A full inhibitor layer of bis(dimethylamino)dimethylsilane (bound by SiMe2(NMe2)2 → SiC4H12N* + C2H6N*) on clean C54-TiSi2(001) (1.57 nm² supercell, coverage of 1.3 molecules/nm²) was studied in RPBE//r2SCAN+rVV10 (remark: r2SCAN+rVV10 missed its lab check on layers' densities and losses; the slab has a lower form), where its mean per-molecule reaction energy (ΔE) equals -0.10 eV and its reaction energy for re-adsorption of the most weakly bound molecule equals 0.19 eV. Within RPBE ΔSCF on r2SCAN+rVV10 geometries, a surface Ru atom (bonded to 9 Ru, and to C and Si of the adsorbate; 0.2 Å above the adsorbate-free surface's top heavy atom) beside reacted SiMe3(NHSiMe3) (split into C5H16NSi2 (on Ru) and CH3 (on Ru)) on clean Ru(0001) surface (surface concentration Γ = 0.99 nm⁻²) (remark: its lab check passed, but had no case like this; other products may be lower) is found to have a Ru 3d5/2 binding energy (referenced to the Fermi level, calibrated to one measured line) of 279.77 eV and a XPS chemical shift of Ru 3d5/2 from the substrate component of -0.23 eV. polar orthorhombic (Pca2_1) HfO2, Al on 3.12% of cation sites, Sc on 3.12% of cation sites, compensating O vacancies on 1.56% of O sites (no applied stress, one quasirandom Hf30AlScO63 supercell, single-domain homogeneous reversal, Pbcm-mediated, O crossing from one side of the cation planes to the other) was studied in r2SCAN+rVV10, where its mean anion travel with respect to the cation sublattice equals 0.744 Å and its average effective charge carried by an anion during switching equals -2.04 e. An O atom (neighbours Zn at 1.97 Å (which has 4 O), Zn at 2.04 Å (4 O), In at 2.09 Å (5 O), In at 2.18 Å (6 O); 2.69 Å from the defect) at an O vacancy holding one H (charge +1; as H on metal; the missing O was bonded to 2 In and 1 Zn; nearest metals In at 2.0 Å, Zn at 2.1 Å, In at 2.2 Å, In at 3.1 Å and Zn at 3.7 Å) in amorphous In-Zn oxide (In:Zn = 1:1) was studied in r2SCAN meta-GGA (remark: not checked against measurements; a learned potential made the glass; without the cell's charged background, about 0.2 eV higher per unit of positive charge; with the core hole its sign may differ), where its initial-state chemical shift of the O 1s binding energy from its mean in the defect-free film equals -0.19 eV and its initial-state contribution to the O 1s binding energy shift, referenced to the same atom with no defect present equals 0.26 eV. Within one-shot HSE06 on r2SCAN+rVV10 orbitals and geometries, an unsupported 8-cation-layer Hf0.5Zr0.5O2 (201) slab cleaved from the antipolar Pbca phase (indices in the a, b, c = 10.0, 5.2, 5.1 Å setting, Hf/Zr alternating plane by plane, adsorbate-free) (remark: not checked against measurements; the k-mesh can miss a band edge) is found to have an ionization energy averaged over both surfaces of 6.84 eV, an E_vac − E_CBM averaged over both faces of 1.56 eV and a calculated energy band gap (counting any surface states) of 5.3 eV. Within rev-vdW-DF2, the band of the bend of CH bonded to two C and Hf (mixed with the C-C stretch of CH bonded to two C and Hf; the 3rd highest in wavenumber of 5 such; 6 modes per cell) at the reacting site after the step N-H* + Hf(MeCp)2Me(OMe) → N-Hf(MeCp)2(OMe)* + CH4 on β-Si3N4(0001) with 6.0 NH2/nm² and 6.0 NH/nm² (supercell cross-section 1.5 nm²) (remark: not checked against measurements; the product may have lower forms) is found to have an infrared intensity per cell for polarization perpendicular to the surface of 30 km/mol. Within rev-vdW-DF2, Cu in place of one Mo atom 4.0 Å below the stepped Mo(321) surface (remark: this method missed its lab check on pure metals) is found to have a Cu_Mo defect formation energy with chemical potentials from solid Cu and solid Mo of 1.07 eV. A Ga atom (bonded to 4 O; 3.36 Å from the defect) at interstitial H (charge -1; as H on metal; nearest metals Zn at 1.7 Å, In at 1.9 Å, Ga at 3.1 Å, Ga at 3.4 Å and Zn at 3.4 Å) in InGaZnO4 (amorphous, low density, 5.53 g/cm³) was studied in r2SCAN meta-GGA (remark: such values missed their lab check; a learned potential made the glass; usually not the lowest form at this charge; the sign means little, as η is near 1), where its ⁷¹Ga quadrupole coupling C_Q (eQV_zz/h) equals -17.6 MHz and its electric-field-gradient (EFG) asymmetry η equals 0.91. P on Ti's site in α-Ti (P63/mmc) was studied in RPBE (remark: the same calculation in PBEsol missed its lab check), where its algebraically smallest eigenvalue of P_ij, the elastic dipole tensor (positive if the crystal expands) equals -6.9 eV, its second-largest principal component of the elastic dipole tensor (positive if the defect expands the lattice) equals -6.5 eV and its largest principal value of the elastic dipole tensor (positive for lattice expansion) equals -6.5 eV. Within a collision-limit estimate on CCSD(T)//PBE0-D3(BJ), the gas-phase reaction AgEt → Ag + Et (remark: not checked against measurements) is found to have an upper bound on log10(k∞/s⁻¹) at 200 °C of -1.8, an upper bound on log10(k∞/s⁻¹) at 300 °C of 1.4 and an upper bound on log10(k∞/s⁻¹) at 400 °C of 3.7. AlHBr on Al-terminated Al3Ti(110) was studied in rev-vdW-DF2, where its total net Bader charge summed over the adsorbate atoms equals -0.72 e, its ΔΦ upon adsorption (1 adsorbate per 1.4 nm²) equals 0.35 eV and its harmonic ν_max of the adsorbate equals 1264 cm⁻¹. MoCpN adsorbed on Mo/N-terminated β-Mo2N(001) was studied in rev-vdW-DF2, where its minimum Mo-Mo bond length between adsorbate and surface equals 2.75 Å, its shortest C–Mo bond length between adsorbate and surface equals 2.47 Å, its shortest N–Mo bond length between adsorbate and surface equals 1.95 Å, its longest molybdenum-carbon bond length in the adsorbate equals 2.42 Å, its maximum C-C bond length within the adsorbate equals 1.45 Å and its r(Mo–N) within the adsorbate equals 1.80 Å. A Ga atom (bonded to 4 O; 2.73 Å from the defect) at interstitial H (charge -1; as a hydroxyl; nearest metals Zn at 2.6 Å, Ga at 2.6 Å, Ga at 2.7 Å, In at 3.3 Å and In at 3.3 Å) in amorphous 1:3:2 indium-gallium-zinc oxide was studied in r2SCAN meta-GGA (remark: not checked against measurements; a learned potential made the glass; metals trap two of the electrons, and in HSE06 such forms are almost never as stable as charge +1; without the cell's charged background, about 0.2 eV higher per unit of positive charge; with the core hole its sign may differ), where its initial-state chemical shift of the Ga 1s binding energy from its mean in the defect-free film equals 0.13 eV and its initial-state contribution to the Ga 1s binding energy shift, referenced to the same atom with no defect present equals 0.21 eV. Within optB88-vdW//rev-vdW-DF2, a (102) slab of Rh2Si (Pnma, No. 62) (outer planes as cut: Rh/Rh/Si/Si at depths of 0.0/0.5/0.7/0.9 Å, axes: 5.5 × 3.9 × 7.4 Å) (remark: not checked against measurements) is found to have a surface energy γ (at mid-range chemical potentials) of 2.0 J m⁻². Within r2SCAN+rVV10, the reaction [C2H5O]* + HfCp(NMe2)3 → NMe2* + [C2H5O]Hf(C5H5)(NMe2)2 (HfCp(NMe2)3 = (cyclopentadienyl)tris(dimethylamido)hafnium) at a full inhibitor layer of ethanol (bound by EtOH → C2H5O* + ½ H2; 4.7 per nm²) on bare Cu(111) (1.48 nm² cell) (remark: not checked against measurements; the separated products may be too high) is found to have an overall energy change of reaction from isolated reactants to isolated products of 0.97 eV. Within PBEsol + Boltzmann transport with a constant mean free path, Lu4B3C4 (P-1) (r2SCAN structure, axes a < b < c) (remark: not checked against measurements) is found to have a [ρ(B) − ρ(0)]/ρ(0) (orbital, B ⊥ J, mean of three axes, Bλ = 100 T nm) of 1.5 %, a [ρ(B) − ρ(0)]/ρ(0) (orbital, B ⊥ J, mean of three axes, Bλ = 1000 T nm) of 45 %, a longitudinal Lorentz-force magnetoresistance Δρ/ρ_0 (three-axis mean, B × mean free path = 100 T nm) of 0.72 % and a longitudinal Lorentz-force magnetoresistance Δρ/ρ_0 (three-axis mean, B × mean free path = 1000 T nm) of 19 %.